With r2SCAN+rVV10, we obtain for the reaction Ru(dmbd)(CO)3 → C9H9O3Ru* + H* (by C-H scission; Ru(dmbd)(CO)3 = tricarbonyl(2,3-dimethylbutadiene)ruthenium) at a full inhibitor layer of trimethoxy(propyl)silane (bound by Si(nPr)(OMe)3 → SiC6H15O3* + ½ H2; 1.9 per nm²) on bare Ru(0001) (1.57 nm² cell) (remark: not checked against measurements; the inhibitors move aside, over an unknown barrier) a ΔE_rxn (separated reactants → adsorbed products) of 0.13 eV.
With rev-vdW-DF2//r2SCAN+rVV10, we obtain for the reaction [C5H7O2]* + MoO2Cl2 → Cl* + [C5H7O2]MoO2Cl* at a full inhibitor layer of acetylacetone (enol) (bound by Hacac → C5H7O2* + ½ H2; 3.3 per nm²) on bare Mo(110) (1.54 nm² cell) (remark: not checked against measurements) a ΔE_rxn (separated reactants → adsorbed products) of -0.27 eV.